We ran r2SCAN+rVV10 on ICl [#14] and found that its magnetic moment per atom is 0.00 μB per atom.
We ran DFT-r2SCAN on SrZnInP2 [#166] and found that its magnetic moment per atom is 0.00 μB per atom.
We ran r2SCAN+rVV10 on α-Sr3(PO4)2 [R-3m] and found that its magnetic moment per atom is 0.00 μB per atom.
We ran r2SCAN+D4 on UOBr4 [#87] and found that its magnetic moment per atom is 0.00 μB per atom.
We ran DFT-r2SCAN on LaMg3NiIn [Cmcm] and found that its magnetic moment per atom is 0.00 μB per atom.
When Li2AgSn2 [#141] is calculated with DFT-PBEsol, the magnetic moment per atom is 0.00 μB per atom.
When Hg3I [#139] is calculated with r2SCAN+rVV10, the magnetic moment per atom is 0.00 μB per atom.
When Ca2MgGa2N4 [#8] is calculated with DFT-r2SCAN, the magnetic moment per atom is 0.00 μB per atom.